Compound & Symmetry & System & Functional & Workfunction [eV] \\
\hline
Ti2NiP & P2_1/m & (001) surface, 12.9 Å thick layer & N12 & 2.6 \\
MgHf2Ir3 & P4/mmm & (101) surface, 9.0 Å thick layer & WC & 3.8 \\